Within r²SCAN, tetragonal U$_{5}$BN$_{4}$ (I4/m) is found to have an E$_{form}$ of -1.15 eV per atom.
rhombohedral RbCsO (R3m) was studied in r²SCAN, where its volume per atom equals 31.5 Å³/atom.
Within r2SCAN+U+rVV10, CoPtI4 (P42/mcm) is found to have a maximum atomic magnetic moment μ$_{max}$ of 2.56 Bohr magnetons, a saturation magnetization of 0.00 T and an energy of the lowest non-ferromagnetic order relative to the ferromagnetic state of -2.3 meV per magnetic atom.
Within r²SCAN, tetragonal sodium tetrafluoroscandate (I4$_{1}$/a) is found to have an E$_{form}$ of -3.84 eV per atom.
Within r2SCAN+rVV10, orthorhombic BaSiOS$_{2}$ (Ama2) is found to have a magnetization M of 0.00 Bohr magnetons per atom.
cubic MnHg$_{3}$Te$_{4}$ (P$\bar{4}$3m) was studied in HSE06, where its calculated minimum direct band gap equals 0.76 eV.
Nb2Ni2RuSi4 (Cmce) was studied in PBE, where its E$_{form}$ equals -0.59 eV per atom.
Within r2SCAN+rVV10, hexagonal Ni$_{2}$Co$_{3}$Y (P6/mmm) is found to have a magnetization M of 0.96 Bohr magnetons per atom.